Computed values

tetragonal CaGa2Al2 [I4/mmm, tetragonal] by DFT-r2SCAN → high-frequency edge of the phonon DOS 300 cm-1, centroid of the phonon DOS 183 cm-1, Debye temperature from the mean phonon frequency 351 K, width of the largest phonon bandgap 0 cm-1, zero-point energy correction 34.1 meV per atom, specific isochoric heat capacity c_v at T = 298 K 0.496 J/(g K)